Formula, Space group, System, Method, Remark, Result
tetragonal LuBa2Cu3O6 (lutetium barium copper oxide), P4/mmm, "uniaxially strained by +2.4% along [001], zero transverse strain", PW91, doubtful, density of states within about 0.4 eV of the Fermi energy 0.275 states/eV per atom
rhombohedral ordered Mg0.5Zn0.5Se, R3m, +1.5% (0001) biaxial strain, LDA, -, a-axis length 4.101 angstrom; cell parameter along the c axis 19.72 angstrom; crystallographic density Dx 4.294 g/cc; average distance from each atom to its closest neighbor 2.460 angstrom; shortest Mg–X distance (X in the first shell) 2.522 angstrom; first-shell Mg bond distance (max.) 2.555 angstrom
monoclinic lutetium niobate, P2/c, -, PBE, -, average of the 8 shortest interatomic distances from the Lu site 2.325 angstrom
rhombohedral Ir-Cu-Al compound IrCu6Al, R-3m, -, PBE, -, density of states within about 0.2 eV of the Fermi energy 0.511 states/eV per atom
rhombohedral Au-Cu-Sn compound AuCuSn2, R3, -, RPBE, -, density of states within about 0.4 eV of the Fermi energy 0.386 states/eV per atom
AlB2Sb3, Cmcm, -, rev-vdW-DF2, doubtful, density of states within about 0.4 eV of the Fermi energy 0.288 states/eV per atom
cubic Sn4Ge3C, P-43m, -, PBE, doubtful: it includes the strain energy of another functional's geometry, ΔHf 0.39 eV per atom
rhombohedral cesium germanium trichloride, R3m, -, HSE06@PBE, -, theoretical VBM–CBM gap 1.85 eV
trigonal tin carbide, P3m1, -, PBE, -, V/N 16.4 A^3/atom
monoclinic ordered W0.25Mo0.75O3, Pm, -, rev-vdW-DF2, -, theoretical VBM–CBM gap 1.34 eV
tetragonal ordered GeS0.5Te0.5, P4/nmm, pressurized to 3 GPa, r2SCAN, -, a-axis length 3.993 angstrom; cell parameter along the c axis 11.29 angstrom; crystallographic density Dx 5.623 g/cc; average distance from each atom to its closest neighbor 2.623 angstrom; average of the 6 shortest interatomic distances from the Ge site 2.830 angstrom
monoclinic PtPdSe3S, P21, under uniaxial strain of +3% in the [010] direction, rev-vdW-DF2, -, V/N 21.8 A^3/atom